Calculated properties

Li2InAsS4 (I-42m) / HSE06 hybrid DFT / calculated energy band gap 1.58 eV
Ge3Si2C (I-4m2), +1% biaxial strain in the (001) plane / GFN1-xTB (tight binding) / calculated energy band gap 0.00 eV
Be2SSe (P-4m2), +1.6% uniaxial strain along [110], other dimensions held / r2SCAN meta-GGA / calculated energy band gap 3.01 eV
monoclinic MoGeO2 (#12), ε_biax = -3% in the (010) plane / HSE06 hybrid DFT / calculated energy band gap 0.00 eV
rhombohedral Ba2AgO2Br (#166) / HSE06 hybrid DFT / calculated energy band gap 4.02 eV
fluorite-type PtAl2 / HISS / calculated energy band gap 0.00 eV [experiment: band gap = 0 eV (a metal, no gap)]
tetragonal Zr-Ta-Fe compound ZrTaFe2 (#123), at the lattice parameters of ZrTaRu2 / r2SCAN meta-GGA / calculated energy band gap 0.00 eV
rhombohedral Sr-Mg-Cu compound SrMgCu2 (#160) / optB86b-vdW / calculated energy band gap 0.00 eV
rhombohedral BaIrF6 (barium iridium fluoride) (#166), ε_biax = +1.5% in the (11-20) plane / DFT-LDA / calculated energy band gap 0.00 eV
Cu3Ag (P-6m2) / GGA-PBEsol / calculated energy band gap 0.00 eV
monoclinic BaPtSb2 (barium platinum antimonide) (#10), at the lattice parameters of BaPtAs2 / HISS+SOC / calculated energy band gap 0.00 eV
Zn2SiO4 phase III, ε_biax = -1% in the (010) plane / DD-PBE0 / calculated energy band gap 6.29 eV [experiment: unstrained Zn2SiO4 (willemite, R-3): band gap = 5.4 eV]
monoclinic InAl6Sb3As4 (#12), 2 GPa / HSE06 hybrid DFT / calculated energy band gap 0.00 eV
MgPd3Pt2 (P-3m1), on the lattice of MgPd3Ag2 / HSE06 hybrid DFT / calculated energy band gap 0.00 eV
monoclinic In2Sb2Te5Se (#6) / r²SCAN+D3(BJ) (remark: doubtful: the gap is so narrow that the bands may be crossed or inverted) / calculated energy band gap 0.14 eV
tetragonal CdHfN2 (cadmium hafnium nitride) (#141) / DD-r²SCANH / calculated energy band gap 1.69 eV
trigonal Li2PbSe2 (lithium lead selenide) (#164) / r²SCAN+D3(BJ) / calculated energy band gap 1.92 eV
TiRuCoGa (F-43m), at 8 GPa / HSE06 hybrid DFT (remark: doubtful) / calculated energy band gap 0.45 eV
rhombohedral ordered PbS0.25Se0.75 (#166) / GGA-PBEsol / calculated energy band gap 0.17 eV
hexagonal La2AuZnSi2 (lanthanum gold zinc silicide) (#187) / HSEsol / calculated energy band gap 0.00 eV
In2AlGaO4 (C2) / HSE06 hybrid DFT / calculated energy band gap 0.00 eV
rhombohedral ScCuSe2 (scandium copper selenide) (#166) / HSE06 hybrid DFT / calculated energy band gap 1.98 eV
orthorhombic Hf-Zn-Ga compound Hf2Zn3Ga (#25) / vdW-DF3-opt2 / calculated energy band gap 0.00 eV
orthorhombic Zn2Al2O5 (zinc aluminum oxide) (#46) / r²SCAN+D3(BJ) / calculated energy band gap 2.92 eV